DFT results

Within GFN1-xTB (tight binding), a 2D form of niobium selenide NbSe2 (strained -1.2% along both in-plane axes) is found to have a D(E) averaged from about 0.2 eV below to about 0.2 eV above EF of 1.632 states/eV per atom, a strain energy Es of 1.601 meV atom⁻¹ and an avg. in-plane σ2D (tension > 0) of -0.484 N/m.
Within DFT-PBE, orthorhombic niobium nickel carbide NbNiC (Pmma, orthorhombic) is found to have a maximum atom-resolved spin moment of 0.000 μB.
Within non-SCC DFTB (tight binding), high quartz (SiO2) (under biaxial strain of -0.5% in the (0001) plane) is found to have a strain energy Es of 0.279 meV atom⁻¹ and an average in-plane normal stress (+ tensile, − compressive) of -0.688 GPa.
trigonal gallium aluminum nitride GaAlN2 (P3m1, trigonal) (under biaxial strain of +1% in the (0001) plane) was studied in GW (G₀W₀@PBE), where its theoretical Eg equals 4.07 eV.